| crystal | case | theory | remark | result |
|---|---|---|---|---|
| SiH3Cl on N(CH3)2-covered, Si-terminated Mo3Si(110) (N(CH3)2 coverage 3.7 nm⁻²) | 1.35 nm² of surface per periodic cell | RPBE//rev-vdW-DF2 | the same calculation in rev-vdW-DF2 missed its lab check on clean surfaces; an adsorbed state may be short-lived; the search may have missed a lower arrangement of the layer | adsorption energy (negative if bound) -0.30 eV; change in adsorption energy from the clean surface (positive if weaker) 0.59 eV |
| CH3CH(CH3)OH adsorbed on Mo(110) with an F precoverage of 10.7 nm⁻² | 1.12 nm² of surface per periodic cell | RPBE//rev-vdW-DF2 | the same calculation in rev-vdW-DF2 missed its lab check on clean surfaces; the layer has a lower arrangement that the search missed | adsorption energy (negative if bound) -0.57 eV; change in adsorption energy from the clean surface (positive if weaker) -0.44 eV |
| HI adsorbed on the Ru(0001) surface precovered with 9.8 × 10^14 CO/cm² | 1.02 nm² of surface per periodic cell | rev-vdW-DF2 | this method missed its lab check on clean surfaces | adsorption energy (negative if bound) -0.63 eV |
| cyclo-C(CH2)CHCHCHCH adsorbed on Rh(100) | - | optB88-vdW//rev-vdW-DF2 | the same calculation in rev-vdW-DF2 missed its lab check | adsorption energy (negative if bound) -3.90 eV; formation energy (against CH4(g) and H2(g)) 3.87 eV |
| H2O2 adsorbed on GaN(0001) with NH2 on 3/4 of the top Ga atoms and NH3 on the remaining 1/4 | molecular adsorption, coverage 0.95 nm⁻² | HSE06-D3//r2SCAN+rVV10 | not checked against measurements; the slab has an unscreened polarization field | adsorption energy (negative if bound) -0.45 eV |
| atomic N adsorbed on chlorinated α-Al2O3(0001), with 5.1 terminal Cl and 5.1 bridging OH per nm² | θ = 0.73 nm⁻² | HSE06-D3//r2SCAN+rVV10 | not checked against measurements; at best metastable, as a reacted form is lower in r2SCAN+rVV10 | adsorption energy (negative if bound) -0.02 eV; adsorption energy (against half a free N2 molecule) 4.89 eV |
| SiH3(NMe2) adsorbed on fluorinated MgO(111), with 13.1 bridging F per nm² | molecular adsorption, coverage 1.09 nm⁻² | RPBE-D3//r2SCAN+rVV10 | not checked against measurements | adsorption energy (negative if bound) -0.45 eV |
| AlI3(ads) on θ-CuAl2(001) (Al-term., 8.2 Cl/nm² preadsorbed) | 1.46 nm² of surface per periodic cell | optB88-vdW//rev-vdW-DF2 | the same calculation in rev-vdW-DF2 missed its lab check on clean surfaces; the surface itself rearranges; the layer rearranges into a higher form than its reference, and a lower one may exist | adsorption energy (negative if bound) -1.27 eV |
| MeOH adsorbed on Ge(110), with one H on each top Ge atom | molecular adsorption, coverage 0.74 nm⁻² | r2SCAN+rVV10 | not checked against measurements | adsorption energy (negative if bound) -0.23 eV |
| WOF4 adsorbed on the silicon-terminated (112) face of tetragonal WSi2 already covered with 6.4 chlorine atoms per square nanometer | 1.24 nm² of surface per periodic cell | optB88-vdW//rev-vdW-DF2 | the same calculation in rev-vdW-DF2 missed its lab check on clean surfaces; the surface itself rearranges; the layer has a lower arrangement that the search missed; may include a further rebuilding of the surface | adsorption energy (negative if bound) -0.65 eV |
| CO adsorbed on Si-terminated tetragonal MoSi2(112) precovered with 9.7 CO per nm² | 1.24 nm² of surface per periodic cell | RPBE//rev-vdW-DF2 | the same calculation in rev-vdW-DF2 missed its lab check on clean surfaces; the surface itself rearranges; the layer rearranges into a lower form than its reference; the layer has a lower arrangement that the search missed; may include a further rebuilding of the surface | adsorption energy (negative if bound) 1.23 eV; change in adsorption energy from the clean surface (positive if weaker) 1.54 eV |
| SiCl2I2 adsorbed on the (010) surface of NiSi with mixed Ni/Si termination (lattice parameters b < a < c) | - | optB88-vdW//rev-vdW-DF2 | the same calculation in rev-vdW-DF2 missed its lab check | adsorption energy (negative if bound) -0.89 eV; formation energy (against HCl(g), SiH4(g), HI(g) and H2(g)) -3.84 eV |
| HBr adsorbed on fluorinated bixbyite Y2O3(111), with 9.3 F per nm² | coverage 0.52 per nm², intact | ωB97M-V//r2SCAN+rVV10 | not checked against measurements; partly dissociated, with a bond stretched by over 18%; one of several forms of this termination; at best metastable, as a reacted form is lower in r2SCAN+rVV10; a bond of the surface opens | adsorption energy (negative if bound) -0.41 eV |
| SiH4 adsorbed on Si-terminated C54-TiSi2(111) precovered with 1.7 C6H6 per nm² | 1.82 nm² cell | optB88-vdW//rev-vdW-DF2 | the same calculation in rev-vdW-DF2 missed its lab check on clean surfaces; a pose with a barely broken bond is lower; an adsorbed state may be short-lived | adsorption energy (negative if bound) -0.33 eV |
| CO2 adsorbed on the bare (111) facet of Al | molecular adsorption, coverage 0.91 nm⁻² | rev-vdW-DF2 | the same calculation in r2SCAN+rVV10 missed its lab check; at best metastable, as a reacted form is lower in r2SCAN+rVV10 | adsorption energy (negative if bound) -0.60 eV |
| NH2 adsorbed on Br-terminated Si(100)-(2×1) with one Br per dimer atom | molecular adsorption, coverage 0.85 nm⁻² | ωB97M-V//r2SCAN+rVV10 | not checked against measurements; at best metastable, as a reacted form is lower in r2SCAN+rVV10; a bond of the surface opens | adsorption energy (negative if bound) -1.61 eV |
| TaCl5 on hydroxylated β-phase Ga2O3(010), 5.8 terminal and 5.8 bridging OH per nm² | molecular adsorption, coverage 0.73 nm⁻² | HSE06-D3//r2SCAN+rVV10 | not checked against measurements; a bond of the surface opens | adsorption energy (negative if bound) -2.36 eV |
| EtOH adsorbed on α-cristobalite SiO2(101) with 4.9 NH2 per nm² | coverage 0.61 per nm², intact | rev-vdW-DF2//r2SCAN+rVV10 | not checked against measurements; the surface is metastable, as it has a lower form | adsorption energy (negative if bound) -0.61 eV |
| Sc(MeCp)3 adsorbed on Al/Sc-terminated Al3Sc(111) precovered with 15.3 Al per nm² | 2.03 nm² of surface per periodic cell | RPBE//rev-vdW-DF2 | the same calculation in rev-vdW-DF2 missed its lab check on clean surfaces; the surface itself rearranges | adsorption energy (negative if bound) 0.01 eV; change in adsorption energy from the clean surface (positive if weaker) 0.15 eV |
| Si3H8 adsorbed on Si-terminated IrSi(011) (axes b < a < c) precovered with 8.9 Cl per nm² | 1.57 nm² of surface per periodic cell | rev-vdW-DF2 | this method missed its lab check on clean surfaces | adsorption energy (negative if bound) -0.39 eV |
| AlH2(iPr-amd) adsorbed on Al-terminated Ni2Al3(10-11) | iPr-amd: N,N'-diisopropylacetamidinate | rev-vdW-DF2 | this method missed its lab check | adsorption energy (negative if bound) -2.14 eV; formation energy (against Al(s), CH4(g), NH3(g) and H2(g)) 4.08 eV |
| Ni(EtCp)2 adsorbed on Al/Ni-terminated NiAl(110) precovered with 4.9 C2H5 per nm² | 1.64 nm² of surface per periodic cell | optB88-vdW//rev-vdW-DF2 | the same calculation in rev-vdW-DF2 missed its lab check on clean surfaces | adsorption energy (negative if bound) -1.19 eV; change in adsorption energy from the clean surface (positive if weaker) -0.05 eV |
| adsorbed atomic nitrogen on the pristine β-Si3N4(10-10) surface | θ = 0.76 nm⁻² | rev-vdW-DF2//r2SCAN+rVV10 | not checked against measurements; a bond of the surface opens | adsorption energy (negative if bound) -4.41 eV; adsorption energy (against half a free N2 molecule) 0.75 eV |
| ZrCl4 adsorbed at the bare (001) face of monoclinic WO3 | molecular adsorption, coverage 0.92 nm⁻² | HSE06-D3//r2SCAN+rVV10 | not checked against measurements | adsorption energy (negative if bound) -1.32 eV |